Simulation summary

## Mg2Ru2P [C2/m], neutral H interstitial, 30-atom cell, from the pure elements
r2SCAN+D3(BJ)-ATM results
formation enthalpy: 0.29 eV